HISS gives the (P$_{\mathrm{Si}}$–V$_{\mathrm{Si}}$) defect complex in 4H-silicon carbide (one Si(h) and one Si(k) site, total magnetic moment 3 μB in charge state 0 and 2 μB in charge state -1, metastable configuration for charge -1) (remark: the spin is unsure; from an extrapolated curve; such barriers missed their lab check, and real ones can be far lower) a classical hole capture barrier at charge -1 from the configuration coordinate diagram of 2.35 eV.

DD-r2SCAN predicts that Mg$_{\mathrm{Hf}}$ in ferroelectric orthorhombic hafnia (net spin moment: 0 μB for charge 0, 1 μB for charge -1) (remark: one charge is never the lowest (negative U); the carrier changes its orbital on the way; one vibration describes it poorly; from an extrapolated curve; such barriers missed their lab check, and real ones can be far lower) has a ΔE$_b$ for electron capture, q = 0 (classical, from potential energy curves along the configuration coordinate) of 0.01 eV, a non-radiative electron-capture barrier by Marcus theory, starting from charge state 0 of 0.11 eV and a non-radiative hole-capture barrier by Marcus theory, starting from charge state -1 of 0.24 eV.

DD-r2SCAN gives the (F$_{\mathrm{N}}$–Sc$_{\mathrm{Ga}}$) defect complex in hexagonal gallium(III) nitride (net spin moment: 0 μB for charge +2, 1 μB for charge +1) (remark: one charge is never the lowest (negative U); one vibration describes it poorly; from an extrapolated curve; such barriers missed their lab check, and real ones can be far lower) a ΔE$_b$ for electron capture, q = +2 (classical, from potential energy curves along the configuration coordinate) of 0.10 eV, a non-radiative electron-capture barrier by Marcus theory, starting from charge state +2 of 0.09 eV and a non-radiative hole-capture barrier by Marcus theory, starting from charge state +1 of 0.33 eV.